Computed values

hexagonal Au2 Ga2 In1 (P6$_3$/mmc, #194), +1% uniaxial strain along [0001]
functional: r²SCAN
mean strain normal to the load axis: -0.337 %

Mn2GeBr6 (P-31c)
functional: HLE16
remark: doubtful
harmonic mean of the directional hole effective masses: 5.054 m₀

GaSc2N3 (Amm2)
functional: r²SCAN
crystal density: 4.399 g/cm3
average distance from each atom to its closest neighbor: 2.060 Å
unit-cell parameter a: 4.500 Å
b-axis length: 3.587 Å
lattice parameter c: 18.86 Å
mean radius of the first coordination shell around the scandium site: 2.123 Å

chalcopyrite copper gallium telluride, -1.5% uniaxial strain along [100]
functional: HSE06
average volume per atom: 27.5 A^3/atom